Simulation summary

- CN4Si2 (Aea2), Ni_Si center, with 25% nickel: PBEsol calculated maximum gap around the Fermi energy 3.500 eV, calculated HOMO-LUMO energy gap ΔE_HL 0.000 eV
- IrGaS (Pmn21): rev-vdW-DF2 calculated maximum gap around the Fermi energy 0.696 eV, calculated HOMO-LUMO energy gap ΔE_HL 0.696 eV
- HfSe3TeZr (Pm), Se_Te^{0} center (next to 1 Hf and 2 Zr), 24 atoms per supercell: HSE06+D3(BJ) calculated maximum gap around the Fermi energy 0.357 eV, calculated HOMO-LUMO energy gap ΔE_HL 0.357 eV
- thortveitite-type Ge2In2O7, Mn_Ge center, 1 of 6 replaced: HSE06 calculated maximum gap around the Fermi energy 2.626 eV, calculated HOMO-LUMO energy gap ΔE_HL 2.626 eV, total spin magnetic moment of the cell 3 Bohr magnetons, maximum local spin moment 2.539 Bohr magnetons; vs observed: undoped Ge2In2O7 (C2/m): band gap = 4.43 eV
- cesium sodium uranium chloride (Cs2NaUCl6) (Fm-3m), Br_Cl center, 1 of 18 replaced: r²SCAN calculated maximum gap around the Fermi energy 1.710 eV
- anatase O2Ti (I4_1/amd): GW (G0W0@r2SCAN) calculated maximum gap around the Fermi energy 3.760 eV, calculated HOMO-LUMO energy gap ΔE_HL 3.760 eV; vs observed: band gap = 3.2 eV (anatase, bulk)
- indium gallium aluminum phosphide (In3GaAl2P6) (Pm), Ga_In^{0} center (site 2 of 3), 24 atoms per supercell: HSE06 calculated maximum gap around the Fermi energy 2.272 eV, calculated HOMO-LUMO energy gap ΔE_HL 2.272 eV
- GeS2 (Fdd2), Bi_Ge center (site 1 of 2), 1 of 12 replaced: DD-r2SCANH calculated maximum gap around the Fermi energy 1.817 eV, calculated HOMO-LUMO energy gap ΔE_HL 1.735 eV, total spin magnetic moment of the cell 1 Bohr magnetons, maximum local spin moment 0.261 Bohr magnetons; vs observed: undoped GeS2 (amorphous): optical gap = 3.2 eV (298 K, approximate)